Relaxed structures from a DFT study of these cases:
- N on Si's site with added H near the interface of Si3N4 on Si(001)
- N on Si's site near the interface of Si3N4 on Si(001)

They can include metastable forms and reference structures, such as a clean host or a free molecule. Learned potentials proposed many of the starting structures, and made any amorphous part.

A periodic cell (H18N73Si162, net moment 1 μB), relaxed in r2SCAN:
253
Lattice="11.5491 0 0 0 11.5491 0 0.5542 0.4135 28.1478" pbc="T T T"
N 6.858 3.544 0.015
Si 6.554 8.968 0.039
N 11.395 5.052 0.108
N 6.539 10.654 0.111
H 0.098 6.016 0.292
N 4.035 3.945 0.454
N 4.148 0.245 0.57
Si 9.71 0.465 0.799
Si 9.914 4.574 0.984
Si 9.719 8.48 0.958
Si 2.481 3.465 1.145
Si 5.639 3.801 1.202
Si 2.543 11.522 1.234
Si 2.828 7.712 1.331
Si 5.638 11.423 1.406
Si 5.223 7.828 1.543
Si 9.977 2.366 2.217
Si 2.142 5.65 2.351
Si 9.78 6.395 2.385
Si 5.899 5.798 2.504
Si 9.652 10.196 2.491
Si 6.004 1.914 2.566
Si 2.181 9.623 2.579
Si 2.28 1.798 2.702
Si 5.731 9.673 2.922
Si 8.052 2.132 3.719
Si 0.202 6.022 3.704
Si 0.216 2.113 3.787
Si 7.889 6.019 3.772
Si 0.119 9.838 3.783
Si 3.991 5.737 3.892
Si 7.843 9.816 3.951
Si 4.166 1.894 4.051
Si 3.865 9.693 4.228
Si 7.961 4.04 5.113
Si 0.219 4.066 5.11
Si 0.195 0.184 5.199
Si 7.922 0.234 5.223
Si 7.881 7.848 5.241
Si 0.203 7.867 5.162
Si 4.085 3.885 5.3
Si 3.993 7.652 5.331
Si 4.04 0.083 5.494
Si 9.867 3.996 6.508
Si 9.838 0.124 6.602
Si 2.106 3.971 6.564
Si 6.061 3.969 6.56
Si 2.069 7.774 6.631
Si 5.981 7.771 6.62
Si 9.834 7.777 6.559
Si 2.051 0.146 6.693
Si 6.05 0.133 6.688
Si 9.854 2.097 7.919
Si 9.855 9.692 7.932
Si 2.092 2.094 7.992
Si 6.029 2.09 7.989
Si 2.122 5.85 7.982
Si 6.044 5.847 7.979
Si 9.846 5.853 7.953
Si 2.123 9.702 7.975
Si 6.025 9.697 7.976
Si 0.186 2.096 9.343
Si 4.066 2.084 9.306
Si 7.962 2.062 9.334
Si 0.21 5.864 9.333
Si 4.097 5.862 9.304
Si 7.95 9.624 9.324
Si 0.214 9.678 9.334
Si 4.077 9.7 9.309
Si 7.946 5.758 9.377
Si 8.002 11.622 10.566
Si 0.233 11.659 10.597
Si 4.102 11.658 10.598
Si 4.101 3.98 10.72
Si 11.756 4.001 10.743
Si 7.946 7.676 10.703
Si 0.238 7.755 10.733
Si 4.093 7.761 10.694
Si 7.915 3.868 10.877
Si 2.163 0.181 11.924
Si 6.082 11.569 11.867
Si 2.175 4.121 12.046
Si 9.889 11.584 11.963
Si 6.017 7.601 12.064
Si 9.854 7.678 12.08
Si 2.186 7.807 12.101
Si 9.915 3.909 12.199
Si 5.905 3.794 12.257
Si 2.197 2.146 13.217
Si 6.165 9.64 13.169
Si 9.891 9.664 13.313
Si 2.193 9.847 13.296
Si 10.017 1.865 13.407
Si 6.017 1.687 13.497
Si 5.892 5.749 13.625
Si 9.822 5.842 13.591
Si 2.155 5.934 13.593
Si 4.255 9.959 14.405
Si 8.045 1.872 14.582
Si 11.81 9.695 14.611
Si 0.441 2.006 14.719
Si 7.994 9.663 14.675
Si 7.847 5.761 14.953
Si 11.762 5.956 14.964
Si 3.987 5.886 15.138
Si 4.892 0.481 15.35
Si 3.068 1.832 15.348
N 1.512 1.021 15.813
Si 4.098 8.266 15.949
Si 8.262 11.612 16.003
Si 7.874 3.638 16.084
Si 11.679 3.869 16.084
Si 7.803 7.814 16.155
Si 11.82 8.002 16.22
Si 3.809 3.723 16.68
H 9.627 9.795 17.176
Si 0.988 0.4 17.339
Si 9.819 3.132 17.317
Si 9.743 8.304 17.346
Si 2.27 8.835 17.297
Si 6.317 11.732 17.285
Si 10.058 0.647 17.386
Si 5.903 8.556 17.402
Si 6.113 3.194 17.619
Si 1.658 3.378 17.806
N 1.762 10.463 18.035
N 6.035 10.185 18.057
N 6.293 1.543 18.424
N 1.249 1.73 18.496
N 2.792 7.587 18.466
N 5.655 7.476 18.737
N 9.767 4.035 18.882
N 6.598 4.342 18.905
H 11.618 7.355 18.864
H 6.609 10.131 18.907
N 1.251 4.63 18.987
H 6.444 6.883 18.969
N 3.967 5.2 19.418
Si 4.17 6.933 19.371
Si 1.394 7.485 19.484
Si 9.879 11.209 19.54
N 11.072 9.933 19.617
Si 8.174 4.098 19.657
Si 9.769 8.765 19.652
Si 1.201 10.277 19.742
Si 11.265 4.327 19.797
Si 0.638 1.448 20.141
Si 5.309 4.346 20.141
N 8.656 10.114 20.134
Si 6.38 1.715 20.19
Si 2.418 5.022 20.256
N 1.776 8.9 20.444
N 10.562 0.89 20.468
N 5.05 2.737 20.645
N 7.774 2.662 20.621
H 9.93 1.66 20.668
N 0.429 3.014 20.706
N 1.732 6.492 20.782
N 1.56 11.638 20.79
H 3.965 10.333 20.87
N 9.206 7.802 20.998
N 8.34 5.094 21.072
H 6.024 8.646 21.143
N 4.168 7.253 21.166
N 10.908 5.167 21.297
N 5.954 0.609 21.493
Si 2.607 7.862 21.491
N 5.729 5.125 21.635
H 6.491 5.79 21.584
Si 8.274 9.252 21.614
Si 9.53 6.206 21.685
N 3.027 4.467 21.795
N 6.552 9.258 21.764
N 3.942 10.465 21.883
Si 8.238 3.644 21.996
Si 4.847 1.85 22.131
Si 11.2 3.592 22.087
Si 4.254 5.77 22.192
Si 2.608 11.548 22.22
Si 5.653 10.63 22.297
N 3.133 1.649 22.355
N 9.736 2.866 22.395
H 11.544 8.853 22.493
Si 2.464 3.182 22.82
H 10.98 11.646 22.795
N 11.274 8.031 23.023
N 2.381 8.161 23.08
N 0.785 3.113 23.234
N 8.923 9.585 23.232
N 9.252 6.466 23.42
N 7.935 3.861 23.716
N 5.41 2.08 23.796
Si 9.788 8.132 23.82
N 2.067 10.904 23.799
N 10.86 11.571 23.807
N 8.194 0.995 23.853
Si 9.063 2.474 23.91
N 4.194 6.005 23.904
Si 1.083 7.49 23.893
N 6.02 10.878 24.003
N 1.333 5.849 24.088
H 4.406 7.97 24.226
Si 9.198 11.127 24.172
Si 2.644 9.311 24.301
Si 6.559 0.934 24.439
N 3.059 3.587 24.357
H 0.572 5.348 24.537
Si 8.358 5.375 24.482
Si 2.801 5.258 24.741
N 4.276 8.873 24.675
Si 0.765 11.587 24.77
Si 11.957 2.79 24.85
N 7.012 6.349 24.886
Si 5.466 5.687 25.011
N 10.246 2.562 25.071
Si 4.437 2.84 25.052
N 1.385 8.483 25.297
Si 5.534 9.812 25.28
N 1.264 1.528 25.539
N 10.08 8.435 25.542
N 5.216 4.18 25.776
N 8.785 10.872 25.848
N 11.923 4.128 25.914
N 9.094 4.938 26.009
N 11.863 10.75 26.14
N 6.561 1.053 26.187
Si 10.28 3.772 26.25
Si 11.648 9.07 26.244
N 3.905 1.77 26.304
N 6.967 8.872 26.282
Si 8.805 9.259 26.347
Si 6.744 7.11 26.447
N 2.795 5.369 26.487
N 4.727 10.619 26.515
N 5.167 6.555 26.572
Si 2.289 1.744 26.939
Si 7.984 0.417 27.028
Si 5.02 0.674 26.994
H 4.025 10.075 26.999
Si 4.426 5.09 27.067
Si 1.404 4.604 27.167
H 10.21 3.281 27.624
Si 8.568 5.115 27.682
N 7.765 6.61 27.694
Si 11.989 11.094 27.819
N 9.024 1.337 27.913
N 2.044 3.205 27.941
H 2.993 8.303 28.049
N 11.602 9.263 28.013
N 2.029 11.9 27.99
H 7.763 2.994 28.108
H 8.365 7.338 28.072
N 8.839 9.025 28.057

A periodic cell (H18N73Si162, charge -1), relaxed in r2SCAN:
253
Lattice="11.5491 0 0 0 11.5491 0 0.5542 0.4135 28.1478" pbc="T T T"
N 6.858 3.543 0.015
Si 6.554 8.966 0.036
N 11.394 5.05 0.105
N 6.539 10.653 0.109
H 0.104 6.01 0.3
N 4.035 3.943 0.452
N 4.148 0.243 0.566
Si 9.71 0.463 0.798
Si 9.913 4.572 0.984
Si 9.72 8.478 0.956
Si 2.481 3.464 1.144
Si 5.638 3.8 1.203
Si 2.543 11.521 1.232
Si 2.829 7.711 1.333
Si 5.638 11.421 1.405
Si 5.225 7.827 1.544
Si 9.976 2.363 2.218
Si 2.143 5.649 2.354
Si 9.781 6.392 2.386
Si 5.9 5.797 2.507
Si 9.653 10.193 2.491
Si 6.003 1.912 2.567
Si 2.182 9.623 2.58
Si 2.28 1.797 2.701
Si 5.732 9.672 2.922
Si 8.051 2.129 3.722
Si 0.203 6.019 3.707
Si 0.216 2.111 3.79
Si 7.89 6.017 3.776
Si 0.12 9.836 3.786
Si 3.992 5.734 3.896
Si 7.844 9.814 3.952
Si 4.164 1.891 4.052
Si 3.867 9.691 4.229
Si 7.961 4.037 5.118
Si 0.219 4.063 5.115
Si 0.196 0.181 5.204
Si 7.923 0.231 5.228
Si 7.882 7.846 5.245
Si 0.204 7.865 5.167
Si 4.085 3.88 5.303
Si 3.993 7.651 5.335
Si 4.04 0.08 5.497
Si 9.867 3.993 6.515
Si 9.839 0.122 6.608
Si 2.106 3.968 6.57
Si 6.06 3.964 6.565
Si 2.07 7.772 6.637
Si 5.982 7.768 6.624
Si 9.835 7.776 6.565
Si 2.053 0.142 6.699
Si 6.05 0.129 6.694
Si 9.855 2.094 7.927
Si 9.859 9.69 7.941
Si 2.092 2.09 8
Si 6.03 2.084 7.998
Si 2.122 5.847 7.988
Si 6.043 5.842 7.981
Si 9.847 5.852 7.96
Si 2.122 9.699 7.984
Si 6.026 9.692 7.983
Si 4.065 2.077 9.317
Si 7.964 2.054 9.344
Si 0.211 5.866 9.34
Si 4.099 5.863 9.31
Si 7.952 9.618 9.331
Si 0.216 9.677 9.348
Si 4.078 9.696 9.317
Si 0.187 2.089 9.354
Si 7.943 5.758 9.382
Si 8.014 11.614 10.578
Si 0.234 11.657 10.617
Si 4.096 11.651 10.611
Si 4.1 3.978 10.726
Si 11.756 4 10.747
Si 7.952 7.673 10.712
Si 0.24 7.751 10.747
Si 4.084 7.759 10.707
Si 7.917 3.867 10.88
Si 6.087 11.563 11.868
Si 9.892 11.548 11.989
Si 2.166 11.703 11.951
Si 2.174 4.121 12.053
Si 6.016 7.606 12.067
Si 9.854 7.688 12.094
Si 2.184 7.826 12.123
Si 9.915 3.9 12.205
Si 5.906 3.793 12.262
Si 2.204 2.142 13.216
Si 6.159 9.642 13.183
Si 10.031 1.852 13.408
Si 9.966 9.638 13.366
Si 2.106 9.835 13.354
Si 6.027 1.682 13.497
Si 5.892 5.753 13.626
Si 9.829 5.838 13.589
Si 2.146 5.938 13.598
Si 4.221 9.97 14.383
Si 8.057 1.869 14.582
Si 0.451 2.005 14.723
Si 8.013 9.661 14.66
Si 11.776 9.982 14.793
Si 7.85 5.766 14.949
Si 11.758 5.977 14.979
Si 3.987 5.903 15.139
Si 4.889 0.482 15.343
Si 3.09 1.87 15.353
N 1.548 1.093 15.843
Si 4.092 8.287 15.943
Si 8.274 11.608 16.002
Si 7.879 3.641 16.08
Si 11.68 3.878 16.078
Si 7.803 7.82 16.152
Si 11.804 8.06 16.152
Si 3.823 3.746 16.674
H 9.591 9.791 17.202
Si 0.972 0.387 17.312
Si 9.823 3.135 17.315
Si 9.752 8.299 17.335
Si 2.244 8.83 17.277
Si 6.322 11.735 17.272
Si 10.06 0.655 17.391
Si 5.9 8.562 17.391
Si 6.115 3.202 17.61
Si 1.654 3.365 17.796
N 1.762 10.462 18.034
N 6.04 10.189 18.053
N 6.292 1.548 18.419
N 1.24 1.726 18.495
N 2.787 7.583 18.459
N 5.653 7.479 18.731
N 9.769 4.042 18.885
N 6.603 4.347 18.906
H 6.436 6.87 18.94
H 11.607 7.354 18.868
H 6.636 10.132 18.888
N 1.254 4.624 18.985
N 3.97 5.203 19.42
Si 4.166 6.937 19.359
Si 1.39 7.485 19.472
Si 9.877 11.211 19.537
Si 9.771 8.761 19.641
N 11.07 9.934 19.622
Si 8.178 4.101 19.654
Si 1.201 10.277 19.729
Si 11.27 4.327 19.793
Si 0.635 1.446 20.131
Si 5.313 4.35 20.136
N 8.655 10.111 20.133
Si 6.381 1.718 20.18
Si 2.418 5.022 20.247
N 1.771 8.9 20.441
N 10.563 0.883 20.481
N 5.053 2.741 20.644
N 7.775 2.664 20.62
H 9.929 1.659 20.655
N 0.425 3.012 20.706
N 1.73 6.491 20.776
N 1.559 11.636 20.788
H 3.958 10.315 20.872
N 9.21 7.803 21.002
N 8.339 5.096 21.074
H 6.032 8.659 21.123
N 4.166 7.255 21.163
N 10.909 5.167 21.298
N 5.955 0.612 21.489
Si 2.602 7.859 21.481
N 5.73 5.126 21.636
H 6.488 5.795 21.581
Si 8.277 9.251 21.607
Si 9.531 6.206 21.682
N 3.024 4.47 21.793
N 6.553 9.257 21.765
N 3.943 10.466 21.883
Si 8.236 3.645 21.993
Si 4.848 1.852 22.124
Si 11.198 3.591 22.082
Si 4.252 5.773 22.184
Si 2.605 11.55 22.209
Si 5.654 10.632 22.288
N 3.134 1.65 22.353
N 9.735 2.87 22.398
H 11.542 8.837 22.466
Si 2.462 3.183 22.813
H 10.977 11.654 22.792
N 11.274 8.032 23.023
N 2.381 8.161 23.074
N 0.783 3.114 23.233
N 8.921 9.585 23.232
N 9.252 6.465 23.421
N 7.932 3.861 23.718
N 5.41 2.079 23.794
Si 9.787 8.132 23.814
N 2.068 10.906 23.796
N 10.859 11.573 23.804
N 8.194 0.995 23.854
Si 9.062 2.475 23.909
N 4.193 6.005 23.901
Si 1.084 7.491 23.888
N 6.019 10.879 23.999
N 1.333 5.851 24.088
H 4.406 7.972 24.219
Si 9.198 11.125 24.168
Si 2.644 9.313 24.291
Si 6.559 0.934 24.434
N 3.058 3.586 24.354
H 0.569 5.348 24.532
Si 8.358 5.374 24.479
Si 2.801 5.257 24.736
N 4.275 8.872 24.673
Si 11.956 2.789 24.847
Si 0.765 11.586 24.765
N 7.012 6.347 24.885
Si 4.435 2.839 25.046
Si 5.464 5.686 25.006
N 10.245 2.561 25.071
N 1.387 8.484 25.293
Si 5.534 9.812 25.273
N 1.263 1.528 25.537
N 10.082 8.433 25.539
N 5.215 4.178 25.773
N 8.786 10.871 25.846
N 11.922 4.126 25.914
N 9.094 4.937 26.008
N 11.863 10.75 26.136
N 6.56 1.051 26.185
Si 10.279 3.77 26.249
Si 11.649 9.069 26.239
N 3.905 1.768 26.3
N 6.968 8.87 26.28
Si 8.806 9.257 26.343
Si 6.743 7.109 26.445
N 2.795 5.367 26.484
N 4.729 10.617 26.512
N 5.166 6.554 26.57
Si 2.289 1.742 26.936
Si 7.984 0.415 27.025
Si 5.019 0.672 26.99
H 4.024 10.073 26.991
Si 4.426 5.088 27.064
Si 1.404 4.603 27.165
H 10.209 3.281 27.623
Si 8.568 5.114 27.681
N 7.764 6.608 27.692
Si 11.988 11.094 27.816
N 9.024 1.334 27.91
N 2.045 3.203 27.939
N 11.601 9.262 28.009
N 2.03 11.899 27.987
H 7.763 2.993 28.108
H 8.363 7.337 28.07
H 2.994 8.301 28.051
N 8.84 9.023 28.055

A periodic cell (H18N73Si162, charge -3), relaxed in r2SCAN:
253
Lattice="11.5491 0 0 0 11.5491 0 0.5542 0.4135 28.1478" pbc="T T T"
N 6.844 3.521 0.028
Si 6.566 8.938 0.026
N 11.391 5.028 0.088
N 6.56 10.624 0.119
H 0.088 5.992 0.274
N 4.025 3.949 0.447
N 4.156 0.223 0.557
Si 9.719 0.443 0.79
Si 9.739 8.452 0.934
Si 9.919 4.542 0.982
Si 2.469 3.469 1.134
Si 5.624 3.797 1.212
Si 2.547 11.519 1.225
Si 2.825 7.722 1.333
Si 5.644 11.406 1.402
Si 5.223 7.827 1.546
Si 9.973 2.349 2.221
Si 2.129 5.664 2.354
Si 9.778 6.377 2.375
Si 5.888 5.8 2.516
Si 9.652 10.178 2.471
Si 5.989 1.908 2.573
Si 2.178 9.638 2.581
Si 2.271 1.803 2.692
Si 5.726 9.672 2.929
Si 8.038 2.142 3.726
Si 0.19 6.04 3.717
Si 0.211 2.128 3.795
Si 7.884 6.034 3.78
Si 0.114 9.867 3.783
Si 3.971 5.761 3.9
Si 7.842 9.827 3.953
Si 4.146 1.911 4.055
Si 3.857 9.717 4.232
Si 0.201 4.083 5.125
Si 7.948 4.056 5.123
Si 0.182 0.208 5.216
Si 7.91 0.249 5.236
Si 0.185 7.906 5.167
Si 4.056 3.908 5.304
Si 3.967 7.684 5.344
Si 7.869 7.866 5.259
Si 4.018 0.107 5.505
Si 9.848 4.022 6.532
Si 9.824 0.163 6.625
Si 2.083 4.004 6.587
Si 6.031 4.007 6.559
Si 2.042 7.819 6.649
Si 5.954 7.807 6.633
Si 9.826 7.834 6.582
Si 2.034 0.18 6.718
Si 6.028 0.167 6.7
Si 2.066 2.131 8.025
Si 5.992 2.136 7.994
Si 9.832 2.128 7.96
Si 2.085 5.896 7.997
Si 5.998 5.881 7.985
Si 9.847 5.906 7.954
Si 2.092 9.744 8.012
Si 5.994 9.736 7.998
Si 9.83 9.75 7.98
Si 4.043 2.133 9.341
Si 7.909 2.135 9.348
Si 4.047 5.91 9.329
Si 7.931 5.875 9.333
Si 4.051 9.747 9.346
Si 11.717 2.12 9.397
Si 0.188 5.889 9.374
Si 0.191 9.725 9.39
Si 7.907 9.718 9.367
Si 4.052 0.162 10.64
Si 7.894 0.174 10.631
Si 4.053 7.806 10.731
Si 7.909 7.759 10.719
Si 0.211 11.697 10.685
Si 4.03 4.034 10.761
Si 7.932 4.019 10.802
Si 11.752 4.026 10.807
Si 11.758 7.782 10.768
Si 2.162 11.707 12.024
Si 5.973 11.701 11.995
Si 9.804 11.681 11.974
Si 5.956 4.063 12.136
Si 2.15 7.801 12.143
Si 5.989 7.751 12.103
Si 9.807 7.753 12.1
Si 2.136 4.032 12.191
Si 9.865 3.982 12.207
Si 6.041 9.747 13.311
Si 9.827 9.753 13.286
Si 9.965 1.96 13.441
Si 5.965 2.073 13.371
Si 2.139 9.791 13.375
Si 2.157 2.046 13.45
Si 9.822 5.91 13.61
Si 2.166 5.93 13.659
Si 5.873 5.917 13.669
Si 7.946 1.97 14.597
Si 4.148 9.642 14.634
Si 11.686 10.131 14.604
Si 7.953 9.745 14.682
Si 4.092 2.122 14.807
Si 0.318 1.769 14.895
Si 7.85 5.853 14.981
Si 11.758 6.03 14.998
Si 3.994 5.988 15.277
Si 4.044 11.619 15.89
Si 11.702 3.844 16.01
Si 11.792 8.258 15.98
Si 7.988 11.686 16.021
Si 7.907 3.717 16.121
Si 7.844 7.911 16.186
N 2.36 11.348 16.251
Si 3.987 3.742 16.582
Si 3.875 8.156 16.675
Si 2.046 9.728 16.883
Si 0.894 0.474 17.125
Si 9.851 3.121 17.309
Si 9.836 8.353 17.342
Si 9.885 0.605 17.408
H 9.665 9.852 17.353
Si 6.029 11.659 17.384
Si 6.169 3.19 17.649
Si 6.016 8.541 17.575
Si 1.72 3.359 17.671
N 1.16 10.547 18.146
N 3.34 7.332 18.245
N 1.242 1.76 18.35
H 0.613 7.591 18.313
N 6.163 10.152 18.268
N 6.259 1.524 18.467
N 9.84 4.026 18.894
N 1.357 4.576 18.918
N 5.993 7.38 18.895
H 6.945 10.167 18.94
N 6.691 4.284 18.972
Si 1.865 7.578 19.057
H 6.859 6.978 19.224
Si 4.488 6.778 19.393
N 4.126 5.079 19.462
Si 9.863 11.106 19.594
Si 8.265 4.032 19.67
Si 11.369 4.316 19.748
Si 9.764 8.669 19.715
Si 1.117 10.221 19.797
Si 0.672 1.42 20.008
N 11.023 9.805 20.045
N 2.186 8.977 20.108
Si 6.43 1.661 20.205
Si 5.432 4.271 20.215
Si 2.504 5.043 20.152
N 8.591 10.023 20.16
N 10.59 0.883 20.371
H 9.951 1.673 20.372
N 1.836 6.587 20.466
N 7.851 2.577 20.632
N 0.483 2.971 20.649
N 5.133 2.694 20.722
N 1.554 11.628 20.783
H 3.932 10.228 20.902
N 9.141 7.703 21.037
N 8.398 5.008 21.108
N 4.251 7.196 21.17
H 6.01 8.613 21.152
N 10.988 5.133 21.282
Si 2.675 7.869 21.305
N 6.01 0.561 21.529
Si 8.239 9.169 21.633
N 5.777 5.069 21.728
H 6.535 5.74 21.703
Si 9.575 6.131 21.699
N 2.991 4.523 21.773
N 6.524 9.181 21.827
N 3.953 10.473 21.895
Si 11.245 3.527 22.027
Si 8.291 3.559 22.003
Si 4.899 1.8 22.157
Si 4.273 5.75 22.185
Si 2.615 11.571 22.169
N 3.175 1.652 22.341
Si 5.66 10.591 22.298
N 9.796 2.814 22.415
H 11.439 8.776 22.357
Si 2.491 3.189 22.767
H 10.985 11.6 22.78
N 2.337 8.198 22.899
N 11.239 7.979 22.955
N 0.82 3.081 23.202
N 8.906 9.518 23.256
N 9.291 6.382 23.45
N 7.971 3.782 23.73
N 5.435 2.043 23.823
Si 1.092 7.485 23.767
Si 9.786 8.067 23.81
N 2.077 10.92 23.757
N 10.866 11.523 23.793
N 8.219 0.947 23.867
Si 9.113 2.414 23.915
N 4.196 6.012 23.905
N 1.357 5.854 24.035
N 6.031 10.847 24.012
H 4.386 7.936 24.201
Si 2.642 9.312 24.163
Si 9.208 11.068 24.166
N 3.084 3.582 24.323
Si 6.582 0.895 24.445
H 0.57 5.357 24.437
Si 8.377 5.298 24.487
N 4.254 8.857 24.614
Si 2.806 5.252 24.713
Si 0.782 11.57 24.74
Si 11.991 2.777 24.816
N 7.035 6.289 24.889
Si 4.444 2.821 25.039
Si 5.47 5.666 24.997
N 10.289 2.51 25.082
N 1.389 8.482 25.174
Si 5.513 9.777 25.255
N 1.284 1.512 25.521
N 10.106 8.396 25.528
N 5.215 4.163 25.772
N 11.944 4.125 25.873
N 8.81 10.833 25.855
N 9.101 4.865 26.027
N 11.901 10.725 26.115
N 6.576 1.012 26.195
Si 11.681 9.042 26.186
N 3.917 1.748 26.296
Si 10.317 3.726 26.25
N 6.979 8.832 26.275
Si 8.824 9.216 26.334
Si 6.763 7.072 26.438
N 2.796 5.364 26.465
N 4.735 10.579 26.514
N 5.176 6.543 26.56
Si 2.298 1.727 26.922
Si 5.027 0.642 26.981
H 3.994 10.06 26.964
Si 8.001 11.93 27.028
Si 1.408 4.593 27.139
Si 4.425 5.082 27.053
H 10.315 3.259 27.636
Si 8.572 5.071 27.687
N 7.779 6.571 27.688
Si 12.003 11.067 27.794
N 9.035 1.321 27.899
N 2.049 3.196 27.918
N 8.851 8.986 28.045
N 11.619 9.233 27.974
N 2.039 11.887 27.977
H 7.737 2.968 28.122
H 8.374 7.3 28.072
H 2.995 8.32 28.05
